Simulation summary

According to r2SCAN, CaMgAuIn (Cmc21) has a 5d-projected electron count per Au site in the occupied bands of 9.7, a centroid of the occupied Au 5d PDOS (EF = 0) of -5.14 eV, a 5s-projected electron count per In site in the occupied bands of 1.6, a centroid of the occupied In 5s PDOS (EF = 0) of -5.64 eV, a 5p-projected electron count per In site in the occupied bands of 3.2 and a centroid of the occupied In 5p PDOS (EF = 0) of -2.24 eV.
According to r²SCAN+rVV10, TaSeS (R3m) has a Js of 0.13 T and a DOS spin polarization at EF of -46 %.
According to r2SCAN, Ba3InPu2O9 (P-3m1) has a dNN(Pu–O) of 2.14 Å, a dNN(In–O) of 2.16 Å and a dNN(Ba–O) of 2.98 Å.
Experimentally, Cu4CoGe2S7 (C2) has a density of 4.396 g/cm³ (monoclinic, from X-ray lattice parameters). According to r2SCAN, Cu4CoGe2S7 (C2) has a distance to the convex hull of 1 meV per atom, an E_coh of 3.92 eV atom⁻¹ and a D_calc of 4.46 g/cc.
According to r2SCAN, ScTaPt2Sn2 (Pmn21) has an a-axis hole mass mh,a of 0.40 m_e, a mh* (∥ c) of 0.99 m_e and a m*h,b of 7.4 m_e.
According to r2SCAN, Ce2BeSiC (P21/m) has a principal EFG component Vzz at the C site of -0.91 ×10²¹ V/m² and a C-site field-gradient asymmetry parameter of 0.55.
According to r²SCAN+rVV10, Ba8AgAu3 (R-3m) (remark: metallic, and in good metals electrons carry most of the heat) has a B/G of 2.27, a P-wave velocity VP of 1.95 km/s, a transverse elastic wave velocity vt of 1.03 km/s, an average elastic wave velocity vm of 1.15 km/s, a T_Debye of 94 K and a minimum phonon thermal conductivity of 0.17 W/(m·K).
According to r²SCAN+U, Zn3Fe8GaO16 (Pm) has an electron density-of-states effective mass of 1.8 m_e, a Nc at 300 K of 6e+19 cm^-3, an energy of the next same-spin conduction band above the lowest conduction band of 0.11 eV, a ΔE from CBM to opposite-spin CBM of 0.13 eV, an effective mass of holes of 3.4 m_e and a density-of-states mass md* for holes of 3.1 m_e.
At the r2SCAN level, LuTa7O19 (P-6c2) shows an energy separation between the two highest valence bands of 0.00 eV.
According to r²SCAN+rVV10, Rb4AuCl3 (Cmmm) has a calculated band gap of 3.7 eV.
At the r2SCAN level, Ti3GeN2 (P63/mmc) shows an imaginary dielectric function ε2 (interband only) at 0.5 eV of 67, an imaginary dielectric function ε2 (interband only) at 0.75 eV of 61, an imaginary dielectric function ε2 (interband only) at 1 eV of 52, an imaginary dielectric function ε2 (interband only) at 1.25 eV of 60, an imaginary dielectric function ε2 (interband only) at 1.5 eV of 50 and an imaginary dielectric function ε2 (interband only) at 2 eV of 18.
At the r2SCAN level, TlCdO(PO4) (C2/c) shows an average Tl Bader charge of 1.74 e, an average Cd Bader charge of 1.42 e, an average P Bader charge of 3.84 e and an average O Bader charge of -1.40 e.
According to r2SCAN, Ba2IrGa7 (P-4m2) has a D_calc of 7.28 g/cc.
At the r2SCAN level, CeNiBiH2 (P63/mmc) shows a N(EF) with SOC of 0.13 per eV per atom.
At the r²SCAN+rVV10 level, C24H28F10N2O6 (P-1) shows a volume of 9 A^3/atom.
At the r²SCAN+U shifted to the HSE06 gap level, TlCeBr4 (C2/c) shows a threshold energy for direct absorption of 1 per micrometer of 5.15 eV, a calculated E_onset − Eg of 0.92 eV, a threshold energy for direct absorption of 10 per micrometer of 6.28 eV, a direct absorption coefficient at 589 nm of 0.00 per μm and an ideal solar cell efficiency for a 0.5 μm thick absorber with direct absorption only of 0.0 %.
At the r2SCAN level, La6RuIr2 (P21/c) shows a 5d-projected electron count per La site in the occupied bands of 2.1, a centroid of the occupied La 5d PDOS (EF = 0) of -1.92 eV, a 4f-projected electron count per La site in the occupied bands of 0.2, a centroid of the occupied La 4f PDOS (EF = 0) of -1.98 eV, a 4d-projected electron count per Ru site in the occupied bands of 7.4 and a centroid of the occupied Ru 4d PDOS (EF = 0) of -2.14 eV.
According to r2SCAN, Li2CeHfSe4 (P2/m) has a Js of 0.078 T and a DOS spin polarization at EF of 26 %.
According to r2SCAN, MnV3S6 (P6322) has a total magnetic moment per atom of 0.0 Bohr magnetons per atom.
According to r²SCAN+rVV10, SrGa2I8 (C2/m) has a volume of 45 A^3/atom.
At the r²SCAN+U level, SrNiO3 (Pm-3m) shows a principal EFG component Vzz at the Sr site of 0.01 ×10²¹ V/m², a principal EFG component Vzz at the O site of 14.7 ×10²¹ V/m², an O-site field-gradient asymmetry parameter of 0.00, an O NQCC (absolute value) of 9.10 MHz and a maximum oxygen nuclear quadrupole resonance (NQR) frequency of 2.73 MHz.
At the r²SCAN+rVV10 level, BiCmI6 (C2) shows a Cm-site μ_spin magnitude (incl. SO coupling) of 6.67 Bohr magnetons and a spin contribution to the total magnetic moment with SOC of 6.84 μB per formula unit.
According to r2SCAN, Mg2Ag4Ga5 (Immm) has an optical dielectric constant (real part, 633 nm) of -21 and an imaginary relative permittivity (2nk) at 633 nm of 34.
At the r2SCAN level, Ti4Nb2C3As3 (C2/c) shows a mean Ti Bader volume of 9.0 Å³, a mean Nb Bader volume of 12.5 Å³, a mean C Bader volume of 13.3 Å³ and a mean As Bader volume of 20.8 Å³.
At the r²SCAN+U+rVV10 level, Tl3Cd2MnCl9 (P-3m1) shows a me* of 0.33 m_e.
At the r²SCAN+rVV10 level, CsPaAs2 (R-3m) shows a distance to the convex hull of 0.0 meV per atom, an E_coh of 4.43 eV atom⁻¹, a D_calc of 6.51 g/cc and a spin-orbit-corrected formation energy per atom of -1.007 eV atom⁻¹.
According to r2SCAN, MgP (P42/mnm) has an electron density-of-states effective mass of 0.81 m_e, a Nc at 300 K of 1.8e+19 cm^-3, an energy of the next conduction band above the lowest one of 1.24 eV, an effective mass of holes of 0.48 m_e, a density-of-states mass md* for holes of 2.5 m_e and an effective density of states for holes at T = 300 K of 9.7e+19 cm^-3.
At the r2SCAN level, Ba2Y(BO3)2Cl (P21/m) shows a dNN(B–O) of 1.35 Å, a dNN(Y–O) of 2.25 Å, a dNN(Ba–O) of 2.63 Å and a dNN(Ba–Cl) of 3.18 Å.
According to r²SCAN+U, Cs2NpF8 (I4/mmm) has a Js of 0.042 T.
At the r2SCAN level, CrH2 (I4/mmm) shows a volume-normalised absorption cross-section of a small spherical particle in water over 400–700 nm of 18 μm²/μm³ and a volume-normalised absorption cross-section of a small spherical particle in water over 700–1350 nm of 5.5 μm²/μm³.
According to r2SCAN, La2Pt4Ga3Bi (P-4m2) has a volume-normalised absorption cross-section of a small spherical particle in water over 400–700 nm of 23 μm²/μm³ and a volume-normalised absorption cross-section of a small spherical particle in water over 700–1350 nm of 5.1 μm²/μm³.
According to r2SCAN, ScRh4Sn2 (R-3m) has a 5p-projected electron count per Sn site in the occupied bands of 2.6 and a centroid of the occupied Sn 5p PDOS (EF = 0) of -3.70 eV.